Calculated properties

1. Mn_W in free-standing monolayer 2H-WSe$_{2}$: rev-vdW-DF2 (remark: its spin or shape changed in this method; not checked against measurements) formation energy when neutral (from α-Mn and bcc W) 1.32 eV
2. amorphous MoO3 with 4.1 OH per nm² (a model of molybdenum's native oxide), reaction O-H* + MoO2Br2 → O-MoO2Br* + HBr, 1.46 nm² cell: ωB97M-V//r2SCAN+rVV10 (remark: not checked against measurements; one patch of a glass that a learned potential made) reaction energy (from the separated reactants to the separated products) 0.00 eV
3. trigonal Ta$_{2}$N [P-3m1], after r2SCAN structural relaxation: LAK + Boltzmann transport with a constant relaxation time (remark: the same calculation in r2SCAN missed its lab check on Hall coefficients for a constant mean free path) ordinary weak-field Hall coefficient at 295 K (negative if electron-like) (field along a) -1.42 ×10⁻¹⁰ m³/C, ordinary weak-field Hall coefficient at 295 K (negative if electron-like) (field along c) -1.64 ×10⁻¹⁰ m³/C, ordinary weak-field Hall coefficient at 295 K (negative if electron-like) (averaged over directions) -1.49 ×10⁻¹⁰ m³/C
4. reaction Rh(NH$_{2}$)$_{2}$(g) → Rh(NH$_{2}$)(g) + NH$_{2}$(g): r2SCAN-D4//ωB97X-D3(BJ) (remark: not checked against measurements) bond dissociation energy at 0 K 2.90 eV
5. the gas-phase abstraction Al(C2H5)3 + CH3 → Al(C2H4)(C2H5)2 + CH4: PBE0-D3(BJ)//ωB97X-D3(BJ) reaction enthalpy at 298 K -82.3 kJ/mol
6. cyclo[CCCH$_{2}$CH$_{2}$CHCHCH$_{2}$CH]* → cyclo[CCCH$_{2}$CH$_{2}$CCHCH$_{2}$CH]* + H* on Ru(0001): optB88-vdW//rev-vdW-DF2 (remark: the same calculation in rev-vdW-DF2 missed its lab check) activation barrier from the adsorbed reactant 0.34 eV
7. the gas-phase protolysis SiH3N(CH3)2 + HI → SiH3I + HN(CH3)2: PW6B95-D3(BJ)//ωB97X-D3(BJ) reaction enthalpy at 298 K -30.9 kJ/mol
8. gaseous CHF=CF, name: 1,2-difluorovinyl radical: ωB97M-V//ωB97X-D3(BJ) adiabatic electron affinity 2.08 eV
9. clean a-InGaZnO$_{4}$ slab, C atom (bonded to 3 H and Si; C-Si 1.85 Å) of intact adsorbed SiMe3(NHSiMe3), surface coverage 0.86 nm⁻²: PBEsol ΔSCF on r2SCAN+rVV10 geometries (remark: not checked against measurements; one small patch, and a learned potential made the glass; a bond of the surface opens) core-level C 1s binding-energy shift (relative to C bonded to 3 H and Si in gaseous SiMe3(NHSiMe3)) -0.31 eV
10. amorphous SiO_x (x = 1.75) in a supercell of composition Si$_{40}$O$_{70}$, reaction Si-Si + HF → Si-F + H-Si of one molecule with one Si-Si bond, scission of a representative 2.32 Å Si–Si bond, attacked end attached to 3 O and 1 Si, leaving end to 2 O and 2 Si at 106°, 106° and 117° relative to the scissile bond: r2SCAN+rVV10 (remark: the glass is a bond-switching model; other bonds change too) zero-point correction to the transition-state energy (relative to the free gas and the empty glass) -0.03 eV
11. CH$_{3}$CHCHC(CH$_{3}$)O* → CH$_{3}$CCHC(CH$_{3}$)O* + H* on Mo(110): optB88-vdW//rev-vdW-DF2 (remark: the same calculation in rev-vdW-DF2 missed its lab check) activation barrier from the adsorbed reactant 0.36 eV, energy of the transition state relative to the gas-phase reactant -2.60 eV
12. gas-phase reaction GaH2(NHtBu) → GaH2(NH2) + Me2C=CH2: transition-state theory on r2SCAN-D4//PBE0-D3(BJ) (remark: not checked against measurements) log10 of the high-pressure rate constant in s⁻¹ (200 °C) -18.5, log10 of the high-pressure rate constant in s⁻¹ (300 °C) -12.8, log10 of the high-pressure rate constant in s⁻¹ (400 °C) -8.9